Relaxed structures from a DFT study of an O vacancy near the interface of HfO2 on In-terminated InP(001)

They can include metastable forms and reference structures, such as a clean host or a free molecule. Learned potentials proposed many of the starting structures, and made any amorphous part.

A periodic cell (H2Hf40In48O90P40, charge +2), relaxed in r2SCAN:
220
Lattice="11.8136 0 0 0 11.8136 0 -0.8021 0.7051 27.9106" pbc="T T T"
In 6.021 2.772 0.057
O 1.47 1.446 0.183
In 9.03 5.705 0.244
In 5.214 9.305 0.225
In 11.563 9.006 0.398
In 11.57 3.15 0.572
H 9.924 10.473 0.647
In 8.846 0.148 0.76
In 2.8 0.137 1.198
P 7.18 4.536 1.602
P 1.382 4.812 1.59
P 10.055 7.486 1.716
P 4.04 7.587 1.67
P 6.975 10.501 1.701
P 4.407 1.893 1.886
P 10.114 1.804 2.141
P 1.106 10.392 2.07
In 5.659 6.096 3.05
In 8.497 9.001 3.139
In 2.708 3.343 3.208
In 11.62 6.061 3.194
In 5.706 0.192 3.33
In 8.501 3.249 3.406
In 2.686 8.919 3.397
In 11.541 0.199 3.484
P 7.072 7.528 4.647
P 1.311 1.748 4.714
P 4.223 4.719 4.693
P 4.158 10.527 4.741
P 9.967 10.452 4.707
P 7.116 1.668 4.828
P 10.085 4.692 4.75
P 1.164 7.501 4.806
In 2.689 0.209 6.215
In 11.545 3.145 6.18
In 5.597 3.18 6.208
In 2.705 6.081 6.238
In 8.56 6.122 6.203
In 5.636 9.015 6.178
In 11.487 9.039 6.203
In 8.592 11.955 6.243
P 10.093 1.631 7.663
P 4.131 1.705 7.682
P 1.182 4.622 7.666
P 7.084 4.634 7.689
P 4.146 7.588 7.694
P 10.028 7.575 7.681
P 1.172 10.536 7.65
P 7.11 10.467 7.678
In 8.581 3.108 9.099
In 2.62 3.154 9.146
In 11.518 6.104 9.131
In 2.622 9.045 9.143
In 5.615 11.986 9.063
In 5.597 6.104 9.18
In 8.576 9.008 9.187
In 11.531 11.974 9.188
P 7.1 1.598 10.548
P 1.163 1.698 10.649
P 10.041 4.604 10.562
P 4.019 4.682 10.634
P 1.135 7.586 10.646
P 4.132 10.549 10.552
P 7.098 7.545 10.664
P 10.115 10.416 10.665
In 5.542 3.103 11.879
In 5.596 9.089 12.025
In 8.558 11.875 12.001
In 2.66 11.999 12.021
In -0.273 3.251 12.098
In 8.577 6.002 12.093
In 2.522 6.129 12.195
In -0.329 8.918 12.283
P 9.97 1.676 13.366
P 6.973 4.502 13.392
P 4.176 1.652 13.497
P 4.101 7.697 13.536
P 1.284 10.531 13.571
P 7.098 10.466 13.57
P 9.977 7.365 13.699
P 0.977 4.746 13.756
In 2.86 3.386 14.701
In 11.302 11.899 14.679
In 8.277 2.858 14.785
In 5.633 6.118 14.752
In 5.829 12.171 14.917
In 3.018 9.416 15.047
In 8.403 8.841 15.062
O 10.09 10.267 15.232
O 4.024 5.006 15.581
In 11.181 6.092 15.602
O 9.386 4.232 15.796
O 7.072 7.173 15.89
O 4.543 10.693 15.875
O 7.132 1.587 16.017
O -0.152 8.099 16.518
H 2.572 8.987 16.711
O 2.545 2.958 16.765
O -0.292 11.961 16.755
O 1.137 5.78 17.043
Hf 10.748 9.908 17.06
O 8.775 8.938 17.265
Hf 3.07 5.017 17.369
O 10.399 5.778 17.513
O 5.177 1.085 17.73
Hf 9.217 4.153 17.745
Hf 4.919 10.811 17.803
O 6.934 11.102 17.77
O 8.988 2.09 17.927
O 3.29 6.955 17.941
Hf 7.264 7.139 17.905
Hf 1.273 7.736 17.948
O 11.291 3.153 18.04
O 5.861 8.738 18.089
Hf 7.198 1.262 18.212
Hf 3.474 1.988 18.235
O 7.423 4.999 18.151
O 2.968 11.787 18.249
O 4.532 3.869 18.289
O 0.651 9.684 18.261
Hf 10.884 1.217 18.365
O 9.788 11.132 18.471
Hf 0.018 4.954 18.851
Hf 8.156 9.966 19.022
O 2.025 4.533 19.086
O 5.777 6.474 19.122
Hf 4.39 7.891 19.395
O 0.308 6.903 19.521
O 8.422 7.692 19.475
O 4.16 9.945 19.506
Hf 1.907 10.592 19.574
O 0.47 12.046 19.571
O 6.564 2.59 19.713
Hf 5.863 4.53 19.671
O 9.814 4.798 19.741
O 2.299 8.419 19.816
O 7.732 12.103 20.001
O 3.112 2.382 20.139
O 10.316 1.555 20.453
O 6.761 9.673 20.616
O 9.503 9.865 20.626
O 4.107 5.139 20.742
O 5.024 12.184 20.744
O 0.206 4.177 20.776
Hf 2.217 4.224 21.079
Hf 9.419 6.801 21.058
Hf 10.863 11.448 21.087
O 0.526 9.913 21.208
Hf 6.79 1.403 21.422
Hf 10.166 3.399 21.392
Hf 1.073 7.809 21.411
O 4.703 7.907 21.417
Hf 4.975 10.287 21.448
O 2.834 11.1 21.445
O 6.484 4.987 21.635
Hf 3.427 1.273 21.808
O 11.021 7.473 21.892
O 8.175 2.726 22.12
O 9.254 5.13 22.127
Hf 8.156 9.892 22.101
O 1.946 2.65 22.275
O 1.88 6.001 22.254
Hf 4.869 6.066 22.417
O 8.282 7.854 22.44
O 0.3 12.178 22.512
O 5.047 2.19 22.552
O 6.645 11.347 22.595
O 9.566 11.277 22.714
O 2.114 8.681 22.964
Hf 1.542 10.63 23.133
O 11.07 3.269 23.154
Hf 7.749 4.521 23.349
O 4.504 10.163 23.402
O 3.845 4.52 23.477
O 2.629 0.692 23.671
Hf 0.641 1.988 23.746
O 6.39 6.056 23.94
O -0.225 9.893 24.119
O 3.942 6.855 24.173
O 8.033 9.796 24.163
Hf 2.075 5.743 24.372
Hf 4.682 2.978 24.518
O 6.606 3.171 24.496
O 8.874 5.952 24.48
O 1.567 3.746 24.621
Hf 7.942 7.745 24.605
Hf 6.165 10.803 24.615
O 10.695 0.942 24.743
O -0.032 6.182 24.692
Hf 9.818 10.852 24.72
O 8.993 3.443 24.761
O 5.963 8.556 24.773
Hf 3.625 8.825 24.829
O 5.125 0.82 24.901
O 2.272 10.366 25.063
Hf 10.326 4.822 25.289
Hf -0.109 8.192 25.253
O 7.886 11.919 25.307
O 1.904 7.633 25.378
O 9.707 8.502 25.435
O 1.258 1.33 25.705
Hf 7.884 2.047 25.718
Hf 3.281 12.083 25.691
Hf 5.378 6.509 25.767
O 4.675 10.405 26.049
O 3.543 2.405 26.197
O 5.071 4.577 26.157
O -0.382 3.428 26.344
O 7.202 7.001 26.456
Hf 1.719 3.315 26.575
O 2.241 5.268 26.554
O 10.724 10.992 26.631
Hf -0.607 1.132 26.658
O 4.123 7.803 26.677
O 9.373 1.809 27.083
O 9.687 5.247 27.179
O 0.193 8.344 27.218
O 6.737 2.186 27.345
In 2.003 7.123 27.625
O 3.056 11.619 27.662

A periodic cell (H2Hf40In48O90P40), relaxed in r2SCAN:
220
Lattice="11.8136 0 0 0 11.8136 0 -0.8021 0.7051 27.9106" pbc="T T T"
O 1.407 1.557 0.109
In 11.52 8.919 0.263
In 5.198 9.159 0.276
In 9.028 5.477 0.417
In 10.928 3.472 0.499
In 8.555 0.136 0.729
In 2.679 0.108 1.123
P 6.878 4.578 1.621
P 3.829 7.521 1.645
P 1.094 4.705 1.692
P 9.883 7.595 1.668
P 6.784 10.484 1.831
P 4.244 1.874 1.892
P 0.944 10.392 1.994
P 9.924 1.701 2.109
In 5.392 6.055 3.079
In 2.542 3.295 3.219
In 11.421 6.145 3.183
In 8.385 9.025 3.187
In 8.294 3.198 3.306
In 2.514 8.915 3.345
In 5.493 0.195 3.387
In 11.368 0.158 3.453
P 6.914 7.492 4.627
P 1.139 1.697 4.717
P 9.899 4.661 4.683
P 4.028 4.671 4.758
P 1.02 7.516 4.823
P 9.851 10.436 4.782
P 3.974 10.485 4.769
P 6.961 1.661 4.851
In 11.383 3.146 6.131
In 2.525 0.183 6.228
In 5.46 3.165 6.233
In 8.409 6.082 6.167
In 5.507 8.985 6.163
In 11.367 9.02 6.248
In 2.54 6.075 6.254
In 8.459 11.964 6.252
P 9.98 1.626 7.677
P 4.002 1.666 7.695
P 1.035 4.586 7.67
P 6.966 4.611 7.713
P 9.899 7.515 7.681
P 4.03 7.558 7.707
P 6.991 10.438 7.676
P 1.054 10.508 7.704
In 2.51 3.136 9.141
In 8.48 3.097 9.111
In 11.402 6.073 9.143
In 5.51 11.961 9.061
In 5.494 6.089 9.195
In 2.533 9.02 9.163
In 8.472 8.977 9.172
In 11.419 11.968 9.205
P 7.014 1.562 10.552
P 3.932 4.643 10.647
P 9.954 4.567 10.594
P 4.059 10.515 10.57
P 1.087 1.668 10.666
P 1.054 7.541 10.656
P 7.016 7.52 10.681
P 10.027 10.368 10.666
In 5.474 3.074 11.889
In 5.538 9.078 12.047
In 8.474 11.83 11.995
In 2.596 11.97 12.032
In -0.335 3.223 12.114
In 8.516 5.993 12.113
In 2.46 6.105 12.212
In 11.425 8.886 12.291
P 9.94 1.596 13.344
P 6.926 4.467 13.398
P 4.137 1.604 13.511
P 4.053 7.674 13.546
P 1.257 10.479 13.584
P 7.035 10.454 13.605
P 9.944 7.326 13.723
P 0.935 4.701 13.771
In 8.283 2.823 14.743
In 2.83 3.345 14.705
In 11.275 11.845 14.693
In 5.604 6.104 14.754
In 5.795 12.175 14.987
In 8.386 8.834 15.064
In 3.008 9.392 15.091
O 10.085 10.208 15.259
O 3.99 4.983 15.543
In 11.169 6.014 15.623
O 9.478 4.171 15.707
O 7.052 7.157 15.875
O 4.541 10.663 15.937
O 7.155 1.582 16.025
O -0.173 8.009 16.583
H 2.541 8.902 16.713
O 2.629 2.896 16.762
O -0.237 11.844 16.754
O 1.143 5.717 17.048
Hf 10.788 9.84 17.081
O 8.753 8.887 17.266
Hf 3.086 4.972 17.362
O 10.391 5.67 17.539
O 5.247 1.052 17.73
Hf 9.161 4.081 17.665
O 6.986 11.059 17.841
O 9.076 2.003 17.868
O -0.239 2.976 17.889
Hf 7.324 7.175 17.883
Hf 4.964 10.766 17.865
O 3.314 6.898 17.962
Hf 1.257 7.631 18.032
O 7.436 5.014 18.064
O 5.849 8.698 18.077
Hf 7.27 1.22 18.25
Hf 3.553 1.961 18.258
O 4.6 3.881 18.251
O 0.702 9.607 18.29
O 3.038 11.766 18.321
Hf 10.987 1.167 18.358
O 9.858 11.037 18.501
Hf 0.035 4.779 18.821
O 2.07 4.454 19.067
Hf 8.237 9.935 19.088
O 5.951 6.527 19.229
Hf 4.42 7.809 19.433
O 9.905 4.248 19.541
O 8.51 7.713 19.48
O 4.171 9.868 19.531
Hf 5.901 4.554 19.648
O 0.276 6.791 19.567
Hf 1.961 10.51 19.615
O 0.557 11.986 19.576
O 6.626 2.598 19.69
O 2.314 8.32 19.875
O 7.814 12.114 20.055
O 3.279 2.427 20.157
O 10.425 1.503 20.445
O 4.159 5.319 20.624
O 6.825 9.706 20.647
O 9.574 9.813 20.712
O 5.081 12.158 20.73
O 0.276 4.2 20.782
Hf 2.3 4.249 21.076
Hf 10.985 11.436 21.149
Hf 9.435 7.064 21.197
O 0.635 9.909 21.246
Hf 6.81 1.444 21.44
Hf 10.213 3.34 21.35
Hf 1.133 7.725 21.501
O 4.743 7.995 21.453
Hf 5.019 10.245 21.492
O 2.929 11.043 21.494
O 6.497 4.935 21.615
Hf 3.485 1.264 21.812
O 9.246 5.192 21.817
O 11.089 7.573 22.05
O 8.259 2.728 22.098
O 2.013 2.656 22.244
O 2.04 5.996 22.241
Hf 8.192 10.046 22.17
Hf 4.99 6.115 22.407
O 8.267 7.993 22.486
O 0.424 12.212 22.534
O 5.087 2.182 22.555
O 6.667 11.412 22.635
O 9.634 11.358 22.719
O -0.582 3.37 23.11
O 1.907 8.586 23.192
Hf 1.64 10.662 23.186
O 4.025 4.595 23.319
Hf 7.842 4.58 23.294
O 4.606 10.095 23.464
O 2.719 0.706 23.7
Hf 0.774 2.043 23.85
O 6.537 6.106 23.908
O -0.112 10.043 24.146
O 9.126 6.02 24.214
O 4.092 6.916 24.208
O 8.119 9.877 24.226
O 0.322 6.215 24.403
Hf 4.641 3.036 24.534
O 6.6 3.275 24.464
Hf 2.341 5.726 24.465
O 2.219 3.603 24.625
O 10.818 0.922 24.688
O 9.025 3.55 24.667
Hf 8.165 7.761 24.657
Hf 6.247 10.888 24.679
Hf 9.919 10.89 24.753
O 5.16 0.867 24.916
Hf 10.668 4.768 24.857
O 6.158 8.553 24.866
Hf 0.184 8.218 25.039
Hf 3.781 8.825 25.008
O 2.395 10.337 25.106
O 7.946 12.094 25.238
O 9.947 8.556 25.278
O -0.017 3.131 25.614
O 2.11 7.587 25.607
Hf 7.92 2.205 25.696
O 1.428 1.167 25.809
Hf 5.603 6.579 25.803
Hf 3.349 12.076 25.784
O 4.972 4.657 26.047
O 4.8 10.447 26.122
O 3.692 2.379 26.412
O 7.478 6.853 26.436
Hf -0.608 1.278 26.617
Hf 1.796 3.245 26.617
O 2.127 5.215 26.625
O 10.659 5.258 26.686
O 10.626 11.124 26.699
O 4.455 7.893 26.774
O 9.493 2.21 26.996
O 0.172 8.368 27.072
O 6.716 2.276 27.319
O 3.081 11.535 27.732
In 1.579 6.915 27.806
In 5.09 3.491 27.903
H 8.562 11.289 27.903

A periodic cell (H2Hf40In48O90P40), relaxed in r2SCAN:
220
Lattice="11.8136 0 0 0 11.8136 0 -0.8021 0.7051 27.9106" pbc="T T T"
H 9.461 10.516 0.056
O 1.335 1.621 0.219
In 9.132 5.62 0.21
In 11.651 8.841 0.247
In 5.26 9.197 0.188
In 8.659 0.14 0.634
In 11.473 3.064 0.728
In 2.734 0.117 1.122
P 7.133 4.521 1.5
P 1.257 4.817 1.633
P 3.968 7.553 1.645
P 10.013 7.524 1.656
P 4.289 1.927 1.826
P 6.862 10.507 1.76
P 1.017 10.379 1.976
P 9.945 1.672 2.15
In 5.595 6.063 3
In 8.424 9.013 3.123
In 2.6 3.338 3.204
In 11.522 6.087 3.205
In 5.556 0.208 3.315
In 2.604 8.927 3.342
In 8.379 3.219 3.363
In 11.458 0.14 3.47
P 6.994 7.516 4.612
P 1.203 1.727 4.697
P 4.148 4.711 4.672
P 9.964 4.686 4.712
P 9.895 10.42 4.726
P 4.038 10.53 4.738
P 6.989 1.67 4.814
P 1.086 7.531 4.795
In 5.556 9.02 6.145
In 2.585 0.215 6.225
In 8.506 0.159 6.214
In 11.44 3.15 6.15
In 5.496 3.183 6.218
In 2.636 6.098 6.209
In 8.473 6.129 6.196
In 11.414 9.03 6.236
P 1.091 4.638 7.622
P 7.023 10.486 7.647
P 10 1.645 7.651
P 4.023 1.719 7.695
P 7.009 4.631 7.676
P 4.073 7.601 7.678
P 9.933 7.581 7.703
P 1.074 10.557 7.67
In 8.504 3.126 9.117
In 11.442 6.098 9.137
In 2.551 9.069 9.137
In 5.549 12.01 9.06
In 2.496 3.182 9.155
In 5.529 6.104 9.16
In 8.501 9.076 9.202
In 11.441 12.008 9.212
P 4.049 10.592 10.537
P 7.031 1.611 10.561
P 9.998 4.581 10.581
P 3.948 4.687 10.607
P 1.05 7.619 10.619
P 7.034 7.552 10.619
P 1.037 1.753 10.682
P 9.998 10.514 10.709
In 5.47 3.112 11.893
In 5.523 9.093 11.961
In 2.585 12.071 12.015
In 8.552 6.043 12.067
In 2.472 6.166 12.143
In 8.543 12.052 12.148
In 11.359 3.191 12.255
In 11.409 8.984 12.264
P 6.91 4.568 13.326
P 4.116 1.667 13.548
P 3.978 7.792 13.491
P 7.053 10.416 13.482
P 1.184 10.624 13.53
P 9.703 1.891 13.714
P 1.004 4.759 13.711
P 9.999 7.353 13.673
In 5.537 6.2 14.626
In 11.176 11.964 14.692
In 2.846 3.454 14.791
In 5.712 11.985 14.881
In 8.393 8.835 14.974
In 2.851 9.447 15.072
O 10.117 10.191 15.179
In 7.733 3.234 15.35
O 4.028 5.086 15.618
In 11.319 6.026 15.576
O 7.002 7.188 15.802
O 10.011 4.442 15.925
O 7.072 1.248 15.96
O 4.441 10.626 15.992
H 2.185 8.976 16.581
O -0.291 7.914 16.661
O -0.203 11.774 16.751
O 2.606 3.098 16.855
Hf 10.732 9.818 17.016
O 1.059 5.629 17.166
O 8.654 8.898 17.175
Hf 3.289 5.131 17.493
Hf 9.195 4.082 17.637
O 5.134 1.082 17.79
Hf 7.149 7.27 17.785
O 6.845 11.063 17.827
O 9.123 2.03 17.865
O 3.017 7.136 17.884
Hf 4.834 10.82 17.919
O -0.047 2.772 17.957
Hf 7.217 1.261 18.087
O 10.385 5.82 18.099
Hf 3.445 1.983 18.282
Hf 0.986 7.515 18.253
O 5.814 8.694 18.263
O 9.719 11.061 18.292
Hf 10.922 1.018 18.366
O 4.565 3.783 18.359
O 5.404 6.225 18.361
O 0.58 9.507 18.364
O 2.927 11.762 18.395
O 7.774 5.336 18.657
Hf 0.17 4.494 18.792
Hf 8.144 9.988 19.034
O 2.141 4.814 19.229
Hf 4.262 7.682 19.447
O 8.4 7.772 19.401
O 4.024 9.785 19.535
O 6.641 2.675 19.605
O 9.97 4.09 19.595
Hf 5.973 4.605 19.585
O 0.451 11.862 19.6
Hf 1.886 10.422 19.672
O 7.759 12.171 19.9
Hf 9.608 6.248 19.975
O -0.169 6.911 19.999
O 2.18 8.193 19.971
O 3.14 2.481 20.174
O 10.39 1.441 20.498
O 4.217 5.596 20.555
O 6.813 9.76 20.633
O 9.532 10.02 20.605
O 5.045 12.157 20.663
O 0.364 4.044 20.78
Hf 2.351 4.311 21.208
Hf 6.822 1.424 21.328
Hf 10.973 11.44 21.254
O 4.845 8.01 21.416
O 0.583 9.892 21.361
Hf 5.005 10.249 21.42
Hf 10.255 3.247 21.457
O 6.533 5.012 21.535
O 2.87 11.107 21.479
O 9.341 5.179 21.721
Hf 0.995 7.789 21.732
Hf 3.445 1.273 21.79
O 8.262 2.726 22.056
Hf 8.222 9.898 22.129
O 2.032 2.679 22.33
O 1.851 5.985 22.387
Hf 5.043 6.174 22.403
O 5.09 2.167 22.486
O 8.201 7.987 22.535
O 6.765 11.46 22.567
O 0.45 12.27 22.597
O 9.692 11.202 22.826
O -0.445 7.734 22.977
O 2.333 8.767 23.009
O 3.959 4.549 23.094
O -0.561 3.365 23.204
Hf 7.918 4.632 23.187
Hf 1.657 10.697 23.258
O 4.673 10.218 23.402
O 2.761 0.749 23.748
Hf 0.779 2.075 23.904
O 6.547 6.063 23.889
O 4.039 6.807 24.176
O 9.115 5.977 24.326
O 8.033 9.882 24.276
O -0.029 10.055 24.314
Hf 4.679 3.045 24.421
O 6.625 3.305 24.374
Hf 2.233 5.686 24.449
Hf 8.055 7.777 24.509
O 9.043 3.465 24.568
Hf 6.272 10.976 24.589
O 10.856 0.925 24.743
O 2.196 3.609 24.693
O 0.202 5.929 24.841
O 5.996 8.447 24.755
Hf 3.767 8.834 24.777
Hf 9.892 10.821 24.811
O 5.235 0.956 24.892
Hf -0.083 8.085 24.931
O 2.491 10.388 25.121
Hf 10.446 4.72 25.238
O 7.997 12.098 25.237
O 1.988 7.628 25.335
O 9.813 8.62 25.386
Hf 7.907 2.197 25.636
Hf 5.514 6.588 25.757
Hf 3.426 12.113 25.774
O 1.454 1.232 25.914
O -0.052 3.252 25.854
O 4.991 4.64 25.957
O 4.886 10.485 26.069
O 3.743 2.4 26.388
O 7.369 6.911 26.412
Hf -0.586 1.207 26.638
Hf 1.866 3.278 26.684
O 2.259 5.24 26.699
O 4.23 7.866 26.684
O 10.661 11.092 26.76
O 9.477 2.103 26.985
O 9.779 5.077 27.148
O 0.171 8.211 27.087
O 6.756 2.271 27.293
In 1.946 7.158 27.554
O 3.143 11.568 27.727
In 5.135 3.489 27.812

A periodic cell (H2Hf40In48O90P40, charge +1, net moment 1 μB), relaxed in r2SCAN:
220
Lattice="11.8136 0 0 0 11.8136 0 -0.8021 0.7051 27.9106" pbc="T T T"
H 9.42 10.519 -0.001
O 1.335 1.629 0.215
In 9.119 5.63 0.227
In 11.662 8.841 0.241
In 5.261 9.228 0.213
In 8.653 0.137 0.631
In 11.489 3.079 0.762
In 2.731 0.129 1.133
P 7.136 4.517 1.511
P 1.278 4.828 1.642
P 3.977 7.558 1.643
P 10.023 7.531 1.66
P 4.295 1.928 1.839
P 6.871 10.516 1.783
P 1.021 10.378 1.976
P 9.952 1.662 2.144
In 5.602 6.067 3.004
In 8.437 9.012 3.134
In 2.613 3.344 3.218
In 11.534 6.094 3.21
In 5.562 0.216 3.334
In 2.613 8.93 3.343
In 8.395 3.212 3.365
In 11.465 0.139 3.474
P 7.004 7.513 4.619
P 1.214 1.724 4.702
P 4.163 4.715 4.683
P 9.981 4.68 4.715
P 9.908 10.421 4.736
P 4.048 10.526 4.747
P 7.007 1.673 4.825
P 1.102 7.533 4.801
In 2.595 0.212 6.23
In 8.519 0.157 6.221
In 11.46 3.15 6.158
In 5.517 3.19 6.223
In 2.651 6.101 6.216
In 8.484 6.118 6.194
In 5.568 9.018 6.151
In 11.431 9.032 6.238
P 1.119 4.631 7.636
P 10.014 1.646 7.66
P 4.049 1.713 7.692
P 7.02 4.636 7.696
P 4.089 7.598 7.692
P 9.951 7.57 7.695
P 7.039 10.481 7.657
P 1.093 10.55 7.682
In 8.517 3.122 9.119
In 11.462 6.098 9.128
In 2.571 9.065 9.148
In 5.563 12.006 9.063
In 2.548 3.183 9.155
In 5.542 6.11 9.182
In 8.515 9.052 9.189
In 11.457 12.007 9.207
P 7.038 1.614 10.575
P 10.002 4.597 10.579
P 3.983 4.679 10.649
P 1.075 7.6 10.629
P 7.045 7.563 10.647
P 4.076 10.584 10.553
P 1.086 1.739 10.666
P 10.026 10.48 10.692
In 5.5 3.108 11.946
In 5.544 9.107 12.002
In 2.62 12.064 12.022
In 8.561 6.05 12.078
In 8.515 11.966 12.089
In 11.455 3.242 12.176
In 2.482 6.151 12.17
In 11.431 8.961 12.258
P 6.967 4.553 13.394
P 9.86 1.772 13.545
P 4.014 7.757 13.51
P 1.237 10.578 13.52
P 4.113 1.674 13.581
P 7.036 10.46 13.557
P 9.993 7.37 13.686
P 0.98 4.771 13.751
In 5.552 6.165 14.668
In 11.267 11.906 14.694
In 2.811 3.439 14.811
In 8.179 3.044 15.037
In 8.393 8.848 14.995
In 5.73 12.08 14.967
In 2.892 9.415 15.079
O 10.121 10.204 15.202
O 4.011 5.063 15.624
In 11.228 6.037 15.619
O 9.767 4.484 15.836
O 7.014 7.19 15.816
O 7.104 1.425 16.002
O 4.455 10.621 15.987
H 2.178 8.978 16.587
O -0.32 7.936 16.677
O -0.215 11.813 16.766
O 2.543 3.084 16.886
Hf 10.712 9.836 17.044
O 1.035 5.653 17.165
O 8.664 8.912 17.213
Hf 3.271 5.128 17.494
O 5.122 1.064 17.731
Hf 9.197 4.068 17.678
Hf 7.132 7.245 17.795
O 6.84 11.065 17.814
O 9.039 2.038 17.889
O -0.322 2.91 17.859
O 3.023 7.133 17.871
Hf 4.826 10.799 17.915
O 10.353 5.795 18.039
Hf 7.176 1.246 18.145
Hf 1.011 7.554 18.217
Hf 3.451 1.979 18.279
O 4.568 3.776 18.322
O 5.81 8.696 18.26
O 9.695 11.108 18.305
Hf 10.88 1.046 18.367
O 5.386 6.235 18.389
O 0.565 9.537 18.367
O 2.928 11.762 18.387
O 7.677 5.221 18.513
Hf 0.154 4.542 18.797
Hf 8.127 9.988 19.043
O 2.137 4.787 19.215
O 8.375 7.69 19.41
Hf 4.253 7.689 19.453
O 4.013 9.786 19.537
O 6.592 2.649 19.63
O 9.933 4.167 19.635
Hf 5.94 4.591 19.592
O 0.446 11.908 19.579
Hf 1.877 10.449 19.67
O -0.151 6.867 19.949
O 7.745 12.151 19.93
Hf 9.655 6.264 20.025
O 2.168 8.203 19.951
O 3.156 2.479 20.169
O 10.374 1.461 20.481
O 4.198 5.572 20.56
O 6.806 9.739 20.632
O 9.527 9.993 20.59
O 5.041 12.151 20.656
O 0.355 4.023 20.76
Hf 2.346 4.303 21.204
Hf 10.962 11.447 21.241
O 0.571 9.905 21.338
Hf 6.809 1.419 21.368
O 4.829 8 21.415
Hf 5 10.25 21.426
Hf 10.244 3.251 21.475
O 6.54 5.023 21.525
O 2.862 11.111 21.476
Hf 1.022 7.8 21.734
Hf 3.442 1.272 21.793
O 9.358 5.209 21.759
O 8.255 2.736 22.055
Hf 8.217 9.889 22.131
O 2.026 2.674 22.32
O 1.848 5.981 22.373
Hf 5.036 6.164 22.405
O 5.091 2.155 22.492
O 8.202 7.984 22.544
O 6.748 11.444 22.565
O 0.435 12.27 22.582
O 9.684 11.203 22.808
O -0.441 7.734 22.948
O 2.331 8.776 22.988
O 3.96 4.539 23.096
O -0.561 3.35 23.19
Hf 7.915 4.646 23.203
Hf 1.643 10.704 23.256
O 4.664 10.216 23.405
O 2.742 0.747 23.744
Hf 0.775 2.071 23.905
O 6.537 6.064 23.892
O 4.031 6.805 24.17
O 8.026 9.886 24.273
O -0.041 10.05 24.299
Hf 4.676 3.047 24.437
O 6.624 3.306 24.371
Hf 2.22 5.685 24.448
O 9.103 5.987 24.353
Hf 8.044 7.784 24.525
O 9.045 3.476 24.569
Hf 6.26 10.971 24.599
O 10.858 0.922 24.739
O 2.191 3.605 24.686
O 0.184 5.927 24.832
O 5.987 8.451 24.765
Hf 3.757 8.832 24.783
Hf 9.888 10.828 24.807
O 5.219 0.95 24.891
Hf -0.1 8.077 24.92
O 2.479 10.389 25.115
O 7.988 12.106 25.214
Hf 10.431 4.73 25.274
O 1.972 7.633 25.305
O 9.805 8.626 25.384
Hf 7.906 2.199 25.636
O -0.057 3.253 25.843
Hf 5.502 6.583 25.76
Hf 3.412 12.112 25.778
O 1.449 1.234 25.914
O 4.991 4.633 25.962
O 4.872 10.479 26.078
O 3.735 2.403 26.39
O 7.354 6.913 26.421
Hf -0.592 1.213 26.64
Hf 1.86 3.282 26.679
O 2.25 5.249 26.677
O 4.199 7.847 26.675
O 10.654 11.095 26.755
O 9.473 2.107 26.974
O 0.177 8.213 27.07
O 9.777 5.085 27.176
O 6.748 2.266 27.287
In 1.963 7.173 27.539
O 3.138 11.581 27.732
In 5.135 3.483 27.825
